Computed values

Crystal & Space group & System & Functional & Remark & Result \\
\hline
magnesium cadmium tin oxide MgCdSn2O6 & R3, #146 & [1-100] axis strained by +2%, remaining dimensions unchanged & DFT (PBEsol) & - & hole mass (harmonic mean over directions) 2.231 m_e; energy relative to the unstrained cell 3.737 meV/atom; uniaxial stress, positive in tension 5.269 GPa \\
Ti-Mn-Fe compound Ti2MnFe & P4/mmm, #123 & - & DFT-LDA & - & net moment 0.13 μB/atom \\
HfTi3O8 & Cmmm & -1.5% biaxial strain in the (100) plane & r2SCAN meta-GGA & - & hole mass (harmonic mean over directions) 2.335 m_e; energy relative to the unstrained cell 9.799 meV/atom; mean in-plane stress, positive in tension -9.576 GPa \\
ferrous sulfide & P4/nmm, #129 & - & PBE+D3(BJ) & - & density of states within about 0.2 eV of the Fermi level 0.522 states/eV per atom; mean Fermi velocity 3.109 10⁵ m/s; Drude plasma energy (mean over directions) 3.127 eV; Drude plasma energy (in the basal plane) 3.741 eV; Drude plasma energy (along c) 1.155 eV; resistivity times mean free path, ρλ (mean over directions) 18.55 10⁻¹⁶ Ω m² \\
Ta3NbN4O4 & Cm, #8 & - & r2SCAN meta-GGA & - & energy of formation -2.12 eV/atom \\
Hg4Sn2S5Te & P3m1, #156 & under 2 GPa & DFT-LDA & - & density of states within about 0.4 eV of the Fermi level 0.248 states/eV per atom \\
Pb2YInSe5 & Cmc21 & - & MACE-MPA-0 (machine-learned potential) & - & bulk modulus 17 GPa \\
Mg4SeTe3 & P3m1, #156 & -1.5% isotropic strain within the (0001) plane & PET-MAD-S 1.6 (machine-learned potential) & - & energy relative to the unstrained cell 2.949 meV/atom; mean in-plane stress, positive in tension -1.026 GPa \\
cadmium tantalum vanadium oxide CdTaVO6 & P-1, #2 & P-1 configuration, 67% heteroatomic pairs & DFT (PBEsol) & doubtful & hole mass (harmonic mean over directions) 1.369 m_e \\
potassium tantalum niobium oxide K3Ta2NbO9 & P4/mmm, #123 & - & MACE-MPA-0 (machine-learned potential) & - & energy of formation -2.74 eV/atom \\
lead bismuth vanadium oxide Pb2BiVO6 & P4/mmm, #123 & under 2 GPa & DFT (PBEsol) & not the ground state; doubtful & density of states within about 0.2 eV of the Fermi level 0.218 states/eV per atom; spin polarisation near the Fermi level 74.00 % \\
La-Y-Au-Bi compound LaYAu2Bi4 & P4mm, #99 & [100] axis strained by +2%, remaining dimensions unchanged & revPBE & - & density of states within about 0.2 eV of the Fermi level 0.406 states/eV per atom \\